First-principles data

VNiGe (P21/m), (010)-oriented surface, 12.1 Å film by r2SCAN+rVV10 => work function Φ 4.76 eV
Na2Tl3Br5 (C2/m), (110)-oriented surface, 8.4 Å film by r2SCAN+SOC => CBM depth below vacuum 2.59 eV
Ta4N5 (I4/m), (100)-oriented surface, 13.6 Å film by PBEsol => electronic DOS in a window of about ±0.2 eV centered on the Fermi energy 0.299 states/eV per atom
CrB-type nickel monoboride, O substituting for B, 1 in 12 by r²SCAN => lattice parameter a 3.049 Å, b-axis length 7.370 Å, c lattice constant 2.879 Å, average distance from the dopant site to its 2 nearest neighbors 1.524 Å, relative variation of the volume per atom 2.412 %